{"formula": "tetragonal Ni9GeSb2", "sg": "P4/mmm, no. 123", "xc": "PBEsol", "lowest zone-center optical phonon frequency (negative if imaginary) [cm^-1]": 87.30}
{"formula": "hexagonal Zr3InN2", "sg": "P63/mmc, no. 194", "xc": "PET-OMAD-S (machine-learned potential)", "lowest zone-center optical phonon frequency (negative if imaginary) [cm^-1]": 49.78}
{"formula": "trigonal CaZrTeO6", "sg": "P312, no. 149", "xc": "PET-OMat-S (machine-learned potential)", "lowest zone-center optical phonon frequency (negative if imaginary) [cm^-1]": 85.62}
{"formula": "tetragonal Hf4MoC2N3", "sg": "I4mm, no. 107", "xc": "PBEsol", "lowest zone-center optical phonon frequency (negative if imaginary) [cm^-1]": 82.85}
{"formula": "hexagonal V2MoTiN4", "sg": "P-6m2, no. 187", "xc": "MACE-MPA-0 (machine-learned potential)", "lowest zone-center optical phonon frequency (negative if imaginary) [cm^-1]": 120.8}
{"formula": "C6H7NO3", "sg": "P21/m", "xc": "PET-OMAD-S+D3(BJ) (machine-learned potential)", "lowest zone-center optical phonon frequency (negative if imaginary) [cm^-1]": 39.31}
{"formula": "tetragonal Cu4PtAl5", "sg": "P4/mmm, no. 123", "xc": "r²SCAN", "lowest zone-center optical phonon frequency (negative if imaginary) [cm^-1]": 68.40}
{"formula": "orthorhombic Mo3Co3Ag2", "sg": "Pmm2, no. 25", "xc": "r²SCAN", "remark": "doubtful", "lowest zone-center optical phonon frequency (negative if imaginary) [cm^-1]": 40.69}
{"formula": "IrCo4NiGa2", "sg": "R-3m", "xc": "SevenNet-l3i5 (machine-learned potential)", "lowest zone-center optical phonon frequency (negative if imaginary) [cm^-1]": 77.76}
{"formula": "trigonal BeHg5Te6", "sg": "P3m1, no. 156", "xc": "PBEsol", "lowest zone-center optical phonon frequency (negative if imaginary) [cm^-1]": 16.00}
{"formula": "rhombohedral MgAlInHfO6", "sg": "R3, no. 146", "xc": "MACE-MPA-0 (machine-learned potential)", "lowest zone-center optical phonon frequency (negative if imaginary) [cm^-1]": 151.6}
{"formula": "trigonal Sn5SSe9", "sg": "P3m1, no. 156", "xc": "rVV10", "lowest zone-center optical phonon frequency (negative if imaginary) [cm^-1]": 13.49}
{"formula": "hexagonal SnSiNi6Ge4", "sg": "P6/mmm, no. 191", "xc": "MACE-MPA-0 (machine-learned potential)", "lowest zone-center optical phonon frequency (negative if imaginary) [cm^-1]": -85.43}
{"formula": "monoclinic Hf3Ta4N7", "sg": "C2/m, no. 12", "xc": "MACE-MPA-0 (machine-learned potential)", "lowest zone-center optical phonon frequency (negative if imaginary) [cm^-1]": 62.23}
{"formula": "rhombohedral KInBr3", "sg": "R3, no. 146", "xc": "PBEsol", "lowest zone-center optical phonon frequency (negative if imaginary) [cm^-1]": 34.38, "average high-frequency dielectric constant": 4.705, "zero-frequency electronic refractive index (directional average)": 2.169}
{"formula": "monoclinic Li2SnGeO4", "sg": "Cm, no. 8", "xc": "SevenNet-0 (machine-learned potential)", "lowest zone-center optical phonon frequency (negative if imaginary) [cm^-1]": 116.6}
{"formula": "hexagonal U2Nb", "sg": "P6/mmm, no. 191", "xc": "r²SCAN", "lowest zone-center optical phonon frequency (negative if imaginary) [cm^-1]": 109.9}
{"formula": "cubic AlNb2Mo", "sg": "Fm-3m, no. 225", "xc": "PBEsol", "lowest zone-center optical phonon frequency (negative if imaginary) [cm^-1]": 122.7}
{"formula": "trigonal InAlW2O8", "sg": "P-3m1, no. 164", "xc": "PBEsol", "lowest zone-center optical phonon frequency (negative if imaginary) [cm^-1]": 31.78, "average high-frequency dielectric constant": 3.494, "strong-absorption onset (α = 10 μm⁻¹) [eV]": 3.883, "R at 589 nm [%]": 13.62, "RI at 589 nm": 2.170, "optical extinction coefficient at a wavelength of 589 nm": 0.000}
{"formula": "Pb2Ge3C", "sg": "P3m1", "xc": "MACE-MPA-0 (machine-learned potential)", "lowest zone-center optical phonon frequency (negative if imaginary) [cm^-1]": 30.14}
{"formula": "tetragonal YGe3", "sg": "I4/mmm, no. 139", "xc": "PBEsol", "lowest zone-center optical phonon frequency (negative if imaginary) [cm^-1]": 42.89}
{"formula": "rhombohedral TiZr2CrN4", "sg": "R3m, no. 160", "xc": "PET-OMat-S (machine-learned potential)", "lowest zone-center optical phonon frequency (negative if imaginary) [cm^-1]": 120.3}
{"formula": "tetragonal CrRh2Ni9", "sg": "P4/mmm, no. 123", "xc": "MACE-MPA-0 (machine-learned potential)", "lowest zone-center optical phonon frequency (negative if imaginary) [cm^-1]": 98.49}
{"formula": "tetragonal Ba2VO4", "sg": "I4/mmm, no. 139", "xc": "HSE06", "lowest zone-center optical phonon frequency (negative if imaginary) [cm^-1]": -103.3}
{"formula": "orthorhombic Sr2Fe4GeP3", "sg": "Amm2, no. 38", "xc": "PET-OMat-S (machine-learned potential)", "lowest zone-center optical phonon frequency (negative if imaginary) [cm^-1]": 111.2}
{"formula": "HfRhIn5", "sg": "P4/mmm", "xc": "MACE-MPA-0 (machine-learned potential)", "lowest zone-center optical phonon frequency (negative if imaginary) [cm^-1]": 75.27}
{"formula": "rhombohedral Pb3SeO6", "sg": "R-3, no. 148", "xc": "SevenNet-l3i5 (machine-learned potential)", "lowest zone-center optical phonon frequency (negative if imaginary) [cm^-1]": 66.37}
{"formula": "TiPt2Al4", "sg": "R-3m", "xc": "SevenNet-l3i5 (machine-learned potential)", "lowest zone-center optical phonon frequency (negative if imaginary) [cm^-1]": 78.39}
{"formula": "cubic TaCoPtAl", "sg": "F-43m, no. 216", "xc": "MACE-MPA-0 (machine-learned potential)", "lowest zone-center optical phonon frequency (negative if imaginary) [cm^-1]": 71.17}
{"formula": "orthorhombic MnCo3Te2Se2", "sg": "Cmm2, no. 35", "xc": "PBEsol", "lowest zone-center optical phonon frequency (negative if imaginary) [cm^-1]": 67.49}
{"formula": "Mn8Al", "sg": "I4/mmm", "xc": "PET-OMat-S (machine-learned potential)", "lowest zone-center optical phonon frequency (negative if imaginary) [cm^-1]": -44.50}
{"formula": "monoclinic Co5B2", "sg": "C2/c, no. 15", "xc": "SevenNet-l3i5 (machine-learned potential)", "lowest zone-center optical phonon frequency (negative if imaginary) [cm^-1]": 103.5}